DFT results

| compound | system | functional | remark | result |
|---|---|---|---|---|
| gas-phase reaction SiH3CH3 → SiHCH3 + H2 | - | PBE0-D3(BJ) | the same calculation in ωB97M-V missed its lab check on main-group barriers; the saddle lies below the separated products | ΔH‡(298 K), single step 242.5 kJ/mol; entropy of activation at 298 K and 1 bar for a single step 17 J/(mol K) |
| oxidative addition Rh(CH2CHCH2)(CO)(g) + H2O(g) → RhH(CH2CHCH2)(OH)(CO)(g) | - | PBE0-D3(BJ)//ωB97X-D3(BJ) | the same calculation in ωB97M-V missed its lab check on activation energies | singlet TS enthalpy relative to isolated reactants (T = 298 K) 45.8 kJ/mol |
| gas-phase reaction CoCp2 + Si(OH)(NH2)3 → Co(OSi(NH2)3)Cp + CpH | second reactant: a molecular model of a silanol on nitride; surface modeled: silicon nitride | PBE0-D3(BJ)//ωB97X-D3(BJ) | not checked against measurements; the saddle lies below the separated products; another of the model's groups binds in the highest saddle, which may lie too low | enthalpy of activation at 298 K relative to the separated reactants on the quartet path 31.3 kJ/mol |
| gas-phase reaction GeCl3(OEt) → GeHCl3 + MeCHO | - | ωB97M(2)//PBE0-D3(BJ) | not checked against measurements | one-step activation enthalpy at 298 K 283.2 kJ/mol |
| oxidative addition PtCl2(CO)(g) + Si2H6(g) → Pt(SiH3)2Cl2(CO)(g) | - | r2SCAN-D4//ωB97X-D3(BJ) | the same calculation in ωB97M-V missed its lab check on activation energies | singlet TS enthalpy relative to isolated reactants (T = 298 K) -77.4 kJ/mol |
| gas-phase reaction SiH2(NMe2)2 + NH3 → SiH(NH2)(NMe2)2 + H2 | - | PBE0-D3(BJ) | not checked against measurements; the barrier from the reactants' complex may be much higher | ΔH‡ (298 K), one step, relative to separated reactants 126.8 kJ/mol; ΔS‡ (298 K, 1 bar), one step, relative to separated reactants -165 J/(mol K) |
| the gas-phase protolysis MoO2Br2 + HI → MoO2BrI + HBr | - | r2SCAN-D4//ωB97X-D3(BJ) | the same calculation in ωB97M-V missed its lab check on activation energies | singlet TS enthalpy relative to isolated reactants (T = 298 K) 44.0 kJ/mol |
| gas-phase protolysis IrCp(CO)2 + CH3OH → Ir(CH3O)(CO)2 + CpH | - | ωB97M-V//ωB97X-D3(BJ) | this method missed its lab check on activation energies; the saddle lies below the separated products | singlet TS enthalpy relative to isolated reactants (T = 298 K) 99.3 kJ/mol |
| gas-phase reaction Ru(C2H5)Cp(CO) + SiH(OSiH3)3 → RuH(Si(OSiH3)3)(C2H5)Cp(CO) | second reactant: a molecular model of a hydride; surface modeled: silica | ωB97M-V//ωB97X-D3(BJ) | not checked against measurements | singlet TS enthalpy relative to isolated reactants (T = 298 K) 34.9 kJ/mol |
| gas-phase reaction SbH2(nPr) → SbH3 + propene | - | r2SCAN-D4//PBE0-D3(BJ) | not checked against measurements | one-step activation enthalpy at 298 K 216.7 kJ/mol |
| gas-phase reaction Hf(iPr)(OMe)3 → HfH(OMe)3 + propene | - | CCSD(T)//PBE0-D3(BJ) | not checked against measurements | one-step activation enthalpy at 298 K 149.0 kJ/mol |
| the gas-phase oxidative addition W(CO)5 + Si2H6 → W(SiH3)2(CO)5 | - | PW6B95-D3(BJ)//ωB97X-D3(BJ) (ωB97X-V for some structures) | the same calculation in ωB97M-V missed its lab check on activation energies | singlet TS enthalpy relative to isolated reactants (T = 298 K) -27.9 kJ/mol |
| gas-phase reaction PI3 + NH3 → PI2(NH2) + HI | - | PBE0-D3(BJ) | not checked against measurements; the barrier from the reactants' complex may be much higher | ΔH‡ (298 K), one step, relative to separated reactants 24.2 kJ/mol; ΔS‡ (298 K, 1 bar), one step, relative to separated reactants -140 J/(mol K) |
| silyl-transfer reaction Ga(CH3)3 + Si2H6 → Ga(SiH3)(CH3)2 + SiH3CH3 in the gas phase | - | ωB97M-V//ωB97X-D3(BJ) | not checked against measurements | singlet TS enthalpy relative to isolated reactants (T = 298 K) 135.9 kJ/mol |
| gas-phase reaction Zn(CH3)2 + HCl → Zn(CH3)Cl + CH4 | - | PW6B95-D3(BJ)//ωB97X-D3(BJ) | the same calculation in ωB97M-V missed its lab check on activation energies | singlet TS enthalpy relative to isolated reactants (T = 298 K) 27.8 kJ/mol |
| gas-phase reaction Nb(OEt)5 + NH3 → Nb(NH2)(OEt)4 + EtOH | - | PBE0-D3(BJ) | not checked against measurements; the saddle lies below the separated products; the barrier from the reactants' complex may be much higher | ΔH‡ (298 K), one step, relative to separated reactants 12.3 kJ/mol; ΔS‡ (298 K, 1 bar), one step, relative to separated reactants -165 J/(mol K) |
| gas-phase reaction Si(nPr)(OMe)3 + NH3 → Si(NH2)(OMe)3 + C3H8 | - | ωB97M(2)//PBE0-D3(BJ) | not checked against measurements; the barrier from the reactants' complex may be much higher | ΔH‡ (298 K), one step, relative to separated reactants 212.3 kJ/mol |
| the gas-phase reaction Ru(tmm)(CO)2 + SiH3NHSiH3 → RuH(N(SiH3)2)(tmm)(CO)2 | second reactant: a molecular model of an imide bridge; surface modeled: silicon nitride; tmm: trimethylenemethane | PBE0-D3(BJ)//ωB97X-D3(BJ) | not checked against measurements | ΔH‡(298 K) relative to separated reactants on the triplet surface 207.4 kJ/mol |
| gas-phase reaction Ir(MeCp)(chd) → IrH(chd) + cyclo[C(CH2)CHCHCHCH] | chd: 1,3-cyclohexadiene | r2SCAN-D4//PBE0-D3(BJ) | the same calculation in ωB97M-V missed its lab check on main-group barriers; the saddle lies below the separated products; a bond opens before this saddle, over an unknown barrier | ΔH‡(298 K), single step 179.2 kJ/mol |
| gas-phase reaction Hf(CH3)2Cp2 + cyclo[CH2SiH2CH2SiH2] → Hf(CH2SiH2CH2SiH2(cyclo[CHCHCHCHCH]))(CH3)2Cp | second reactant: a molecular model of a carbosilane ring of two Si; surface modeled: a low-k organosilicate | PW6B95-D3(BJ)//ωB97X-D3(BJ) | not checked against measurements; another of the model's groups binds in the highest saddle, which may lie too low; part of the path wasn't followed, so the barrier may be higher | singlet TS enthalpy relative to isolated reactants (T = 298 K) 189.4 kJ/mol |
| gas-phase reaction W(NtBu)2(NMe2)2 + H2O → W(NtBu)2(NMe2)(OH) + HNMe2 | - | ωB97M-V//PBE0-D3(BJ) | not checked against measurements; the barrier from the reactants' complex may be much higher | ΔH‡ (298 K), one step, relative to separated reactants 25.1 kJ/mol; ΔG‡ (298 K, 1 bar), one step, relative to separated reactants 77 kJ/mol; ΔG‡ (500 K, 1 bar), one step, relative to separated reactants 111 kJ/mol; ΔG‡ (700 K, 1 bar), one step, relative to separated reactants 146 kJ/mol |
| silyl-transfer reaction ScCl3 + Si2H6 → Sc(SiH3)Cl2 + SiH3Cl in the gas phase | - | r2SCAN-D4//ωB97X-D3(BJ) | not checked against measurements; the saddle lies below the separated products | singlet TS enthalpy relative to isolated reactants (T = 298 K) 86.1 kJ/mol |
| gas-phase oxidative addition Rh(acac)(cod) + HI → RhH(acac)(cod)I | acac: acetylacetonate, cod: 1,5-cyclooctadiene | r2SCAN-D4//ωB97X-D3(BJ) | the same calculation in ωB97M-V missed its lab check on activation energies | singlet TS enthalpy relative to isolated reactants (T = 298 K) -15.4 kJ/mol |
| gas-phase silylation SiHCl3 + SiHCl3 → Si2Cl6 + H2 | - | ωB97M-V//ωB97X-D3(BJ) | not checked against measurements | singlet TS enthalpy relative to isolated reactants (T = 298 K) 298.0 kJ/mol |
| the gas-phase reaction GaMe2(StBu) → GaMe2(SH) + Me2C=CH2 | - | PBE0-D3(BJ) | not checked against measurements | one-step activation enthalpy at 298 K 225.5 kJ/mol; ΔS‡ (298 K, 1 bar), one step 33 J/(mol K) |
| the gas-phase silylation VOCl3 + Si2H6 → VO(SiH3)Cl2 + SiH3Cl | - | r2SCAN-D4//ωB97X-D3(BJ) | not checked against measurements | singlet TS enthalpy relative to isolated reactants (T = 298 K) 148.9 kJ/mol |
| the gas-phase reaction GeH3(NMe2) → GeH4 + MeN=CH2 | - | ωB97M(2)//PBE0-D3(BJ) | not checked against measurements | one-step activation enthalpy at 298 K 329.9 kJ/mol |
| gas-phase reaction TiCl3(O2CH) → TiHCl3 + CO2 | - | CCSD(T)//PBE0-D3(BJ) | not checked against measurements | one-step activation enthalpy at 298 K 156.8 kJ/mol |
| the gas-phase reaction Al(CH3CH(CH2)CH3)2(CH3O) → Al(CH3CH(CH2)CH3)(CH3O)(CH3) + CH3CHCH2 | - | optB88-vdW//PBE0-D3(BJ) | the same calculation in ωB97M-V missed its lab check on main-group barriers | ΔH‡(298 K), single step 138.0 kJ/mol |
| gas-phase reaction Al(C2H5)2(EtCp) → Al(cyclo[C(CH2CH2)CHCHCHCH])(C2H5) + C2H6 | - | rev-vdW-DF2//PBE0-D3(BJ) | the same calculation in ωB97M-V missed its lab check on main-group barriers | ΔH‡(298 K), single step 176.3 kJ/mol |
| gas-phase reaction Al(CH3CH(CH2)CH3)2Cl → AlH(CH3CH(CH2)CH3)Cl + CH3C(CH2)CH3 | - | r2SCAN-D4//PBE0-D3(BJ) | the same calculation in ωB97M-V missed its lab check on main-group barriers; the saddle lies below the separated products | ΔH‡(298 K), single step 91.8 kJ/mol |
| gas-phase reaction AlMe2(NMe2) → AlHMe2 + MeN=CH2 | - | r2SCAN-D4//PBE0-D3(BJ) | not checked against measurements; the saddle lies below the separated products | one-step activation enthalpy at 298 K 146.6 kJ/mol |